crystal, space group, system, theory, remark, defect formation energy with EF halfway between the VBM and CBM [eV]
orthorhombic ordered CdSe0.75S0.25, No. 31, "S-on-Cd antisite defect (SCd), 2a position (0, 0.83, 0.48), optimal growth conditions for forming this defect", r2SCAN+rVV10 with HSE06 band edges, further charges may be stable, 2.15
orthorhombic AlTbSr2Se5, No. 36, "substitutional Zr impurity at the Tb site (ZrTb), defect formation energy minimized over growth conditions", r2SCAN+rVV10 with HSE06 band edges, further charges may be stable, -0.35